Calculated properties

Compound & Case & Method & Remark & Reaction energy (electronic) [eV] & Free energy change of the reaction at 200 °C, 1 bar of each gas [eV] & Free energy change of the reaction at 300 °C, 1 bar of each gas [eV] & Free energy change of the reaction at 400 °C, 1 bar of each gas [eV] \\
\hline
reaction Ni(dmap)2(g) + 1/2 Si2H6(g) → NiSi(s) + 2 CH3N(CH3)CH2C(CH3)O(g) + 5/2 H2(g) & dmap: 1-dimethylamino-2-propoxide & RPBE//rev-vdW-DF2 & this method missed its lab check, putting depositions too far uphill & -0.83 & -3.56 & -4.05 & -4.54 \\
reaction Co(Me-amd)2(g) + 2 SiH3CH3(g) → CoSi2(s) + 2 CH3NC(CH3)NCH2(g) + C2H4(g) + 5 H2(g) & Me-amd: N,N'-dimethylacetamidinate & rev-vdW-DF2 & this method missed its lab check, putting depositions too far uphill & 1.71 & -1.62 & -2.18 & -2.76 \\
the reaction Al(CH3CH(CH2)CH3)3(g) + 1/2 [NiCl2]2(g) → Ni(s) + Al(CH3CH(CH2)CH3)Cl2(g) + 2 CH3C(CH2)CH3(g) + H2(g) & - & r²SCAN+rVV10//rev-vdW-DF2 & this method missed its lab check, putting depositions too far uphill & -1.24 & -3.19 & -3.54 & -3.89 \\
reaction Ni(tmeda)Cl2(g) + 5/2 SiH3CH3(g) → NiSi2(s) + tmeda(g) + 1/2 SiCl4(g) + 5/2 H2(g) + 5/2 CH4(g) & tmeda: tetramethylethylenediamine & optB88-vdW//rev-vdW-DF2 & this method missed its lab check, putting depositions too far uphill & -2.52 & -4.17 & -4.50 & -4.83 \\
reaction 13/3 TiSi2(s) + Ti(N(CH3)2)3Cp(g) → 26/3 SiC(s) + 7/3 TiC(s) + 3 TiN(s) + 23/2 H2(g) & - & RPBE//rev-vdW-DF2 & this method missed its lab check, putting depositions too far uphill & -4.44 & -11.99 & -13.03 & -14.09 \\
reaction Co(Me-amd)2(g) + 3/2 Al(CH3)2Cl(g) → CoAl(s) + 1/2 AlCl3(g) + 2 CH3CN(g) + 5/2 C2H2(g) + 2 HCN(g) + 7 H2(g) & Me-amd: N,N'-dimethylacetamidinate & optB88-vdW//rev-vdW-DF2 & this method missed its lab check, putting depositions too far uphill & 10.74 & 1.95 & 0.49 & -0.98 \\
overall ALD reaction MoO₂Br₂(g) + 3 CH₃CH(CH₃)OH(g) → Mo(s) + 3 CH₃C(CH₃)O(g) + 2 HBr(g) + 2 H₂O(g) & - & r²SCAN+rVV10//rev-vdW-DF2 & this method missed its lab check, putting depositions too far uphill & 3.03 & 0.39 & -0.08 & -0.54 \\
reaction Rh(EtCp)(chd)(g) + 13/2 N2H4(g) → Rh(s) + 13 HCN(g) + 15 H2(g) & chd: 1,3-cyclohexadiene & r²SCAN+rVV10//rev-vdW-DF2 & this method missed its lab check, putting depositions too far uphill & 17.89 & -0.10 & -2.99 & -5.92 \\
reaction MoOCl4(g) + 4 SiH3CH3(g) → MoSi2(s) + 2 SiCl2(g) + CO(g) + 15/2 H2(g) + 3 CH3(g) & - & r²SCAN+rVV10//rev-vdW-DF2 & this method missed its lab check, putting depositions too far uphill & 8.09 & 2.02 & 0.95 & -0.13 \\
the reaction IrCp(CO)2(g) → Ir(s) + 19/4 C(s) + CO2(g) + 5/4 CH4(g) & - & optB88-vdW//rev-vdW-DF2 & this method missed its lab check, putting depositions too far uphill & -3.68 & -4.13 & -4.22 & -4.31 \\
reaction Rh(C2H4)2Cp(g) + AlI3(g) + 1/2 H2(g) → RhAl(s) + CpH(g) + 2 C2H4(g) + 3/2 I2(g) & - & RPBE//rev-vdW-DF2 & this method missed its lab check, putting depositions too far uphill & 0.66 & -0.75 & -1.04 & -1.31 \\
reaction 52 TiAl(s) + Al(CH3CH(CH2)CH3)3(g) → 53/2 TiAl2(s) + 27/2 TiH2(s) + 12 TiC(s) & - & optB88-vdW//rev-vdW-DF2 & this method missed its lab check, putting depositions too far uphill & -31.47 & -30.13 & -29.40 & -28.70 \\
reaction CoH(PF3)4(g) + SiH4(g) → CoSi(s) + 4 PF3(g) + 5/2 H2(g) & - & rev-vdW-DF2 & this method missed its lab check, putting depositions too far uphill & 0.70 & -2.72 & -3.36 & -3.99 \\
reaction 6 AlH3(N(CH3)3)(g) + 1/2 [ScCl3]2(g) → Al3Sc(s) + 3 AlCl(g) + 6 N(CH3)3(g) + 9 H2(g) & - & r²SCAN+rVV10//rev-vdW-DF2 & this method missed its lab check, putting depositions too far uphill & 6.12 & -1.17 & -2.57 & -3.99 \\
the reaction Mo(s) + MoO2Cl2(g) → MoCl2(s) + MoO2(s) & - & optB88-vdW//rev-vdW-DF2 & this method missed its lab check, putting depositions too far uphill & -2.70 & -1.51 & -1.27 & -1.04 \\
reaction RuSi(s) + SiH2I2(g) → 1/2 Ru2Si3(s) + 1/2 SiI4(g) + H2(g) & - & r²SCAN+rVV10//rev-vdW-DF2 & not checked against measurements & -0.31 & -0.47 & -0.50 & -0.53 \\
the reaction 11/2 AlH3(N(CH3)3)(g) + TaCl5(g) → Al3Ta(s) + 5/2 AlHCl2(g) + 11/2 N(CH3)3(g) + 7 H2(g) & - & r²SCAN+rVV10//rev-vdW-DF2 & this method missed its lab check, putting depositions too far uphill & -1.32 & -6.78 & -7.83 & -8.88 \\
the reaction RuOF4(g) + 3 HCOOH(g) → Ru(s) + 3 CO2(g) + H2O(g) + 4 HF(g) & - & r²SCAN+rVV10//rev-vdW-DF2 & this method missed its lab check, putting depositions too far uphill & -4.66 & -7.22 & -7.72 & -8.23 \\
reaction NbI5(g) + 17/3 SiH4(g) → NbSi2(s) + 2/3 SiHI3(g) + 3 SiH3I(g) + 13/2 H2(g) & - & rev-vdW-DF2 & this method missed its lab check, putting depositions too far uphill & -2.05 & -4.10 & -4.49 & -4.89 \\
reaction Ti(CH3)Cl3(g) + 7/2 SiH4(g) → TiSi2(s) + 3/2 SiCl2(g) + 13/2 H2(g) + CH4(g) & - & RPBE//rev-vdW-DF2 & this method missed its lab check, putting depositions too far uphill & 1.13 & -1.36 & -1.85 & -2.34 \\
reaction Ni(EtCp)2(g) + Al(C2H5)3(g) → NiAl(s) + 2 cyclo[C(CHCH3)CHCHCHCH](g) + 3 C2H4(g) + 5/2 H2(g) & - & rev-vdW-DF2 & this method missed its lab check, putting depositions too far uphill & 2.78 & -1.45 & -2.19 & -2.92 \\
reaction 1/2 IrAl(s) + Al(C2H5)3(g) → 1/2 IrAl3(s) + 9/4 C(s) + 15/4 CH4(g) & - & optB88-vdW//rev-vdW-DF2 & this method missed its lab check, putting depositions too far uphill & -2.45 & -3.96 & -4.24 & -4.51 \\
reaction 3 Mo(CO)6(g) + 2 SiHCl3(g) → Mo3Si(s) + SiCl4(g) + 18 CO(g) + 2 HCl(g) & - & rev-vdW-DF2 & this method missed its lab check, putting depositions too far uphill & 15.47 & 3.68 & 1.44 & -0.77 \\
reaction 14/3 WSi2(s) + W((CH3)3CN)2(N(CH3)2)2(g) → Si3N4(s) + 19/3 SiC(s) + 17/3 WC(s) + 15 H2(g) & - & RPBE//rev-vdW-DF2 & this method missed its lab check, putting depositions too far uphill & 0.55 & -9.67 & -11.10 & -12.57 \\
reaction 20 Mo(s) + Mo(CH2CHCH2)Cp(CO)2(g) → 10 Mo2C(s) + MoO2(s) + 5 H2(g) & - & rev-vdW-DF2 & this method missed its lab check, putting depositions too far uphill & -9.21 & -12.23 & -12.58 & -12.96 \\
reaction IrF6(g) + 3 chd(g) → Ir(s) + 3 C6H6(g) + 6 HF(g) & chd: 1,3-cyclohexadiene & r²SCAN+rVV10//rev-vdW-DF2 & this method missed its lab check, putting depositions too far uphill & -6.29 & -9.70 & -10.36 & -11.03 \\
reaction Pt(CH3)2(cod)(g) + SiH3CH3(g) → PtSi(s) + 11/2 C2H2(g) + 13/2 H2(g) & cod: 1,5-cyclooctadiene & optB88-vdW//rev-vdW-DF2 & this method missed its lab check, putting depositions too far uphill & 12.90 & 4.55 & 3.13 & 1.68 \\
net deposition reaction W(CH₃)₆ (g) + 2 SiH₃N(CH₃)₂ (g) -> WSi₂ (s) + 2 CH₃NCH₂ (g) + 4 H₂ (g) + 6 CH₃ (g) & - & RPBE//rev-vdW-DF2 & this method missed its lab check, putting depositions too far uphill & 7.88 & 0.87 & -0.37 & -1.61 \\
reaction 3 Ir(acac)3(g) + 5 SiH3CH3(g) → Ir3Si5(s) + 9 CH3CHCH2(g) + 9 CH2CO(g) + 1/4 C2H4(g) + 9/2 CO2(g) + 10 H2(g) & acac: acetylacetonate & r²SCAN+rVV10//rev-vdW-DF2 & this method missed its lab check, putting depositions too far uphill & 12.82 & -7.59 & -11.34 & -15.08 \\
reaction 7/2 IrSi(s) + Ir(acac)(CO)2(g) → 3/2 Ir3Si(s) + 2 SiO2(s) + 21/4 C(s) + 7/4 CH4(g) & acac: acetylacetonate & RPBE//rev-vdW-DF2 & this method missed its lab check, putting depositions too far uphill & -7.40 & -7.03 & -6.95 & -6.85 \\
reaction Ru(chd)(CO)3(g) → Ru(s) + 11/2 C(s) + 3/2 CO2(g) + 2 CH4(g) & chd: 1,3-cyclohexadiene & r²SCAN+rVV10//rev-vdW-DF2 & this method missed its lab check, putting depositions too far uphill & -3.72 & -5.10 & -5.36 & -5.61 \\
the reaction 5 TaF5(g) + 37/4 SiCl4(g) + 37/2 H2(g) → Ta5Si3(s) + 25/4 SiF4(g) + 37 HCl(g) & - & RPBE//rev-vdW-DF2 & this method missed its lab check, putting depositions too far uphill & 17.94 & 10.72 & 9.18 & 7.65 \\